DFT (r2SCAN) run on SmNiC2 [Amm2], (100) surface plane, spin polarisation off finished: E_surf = 1.9 J m⁻²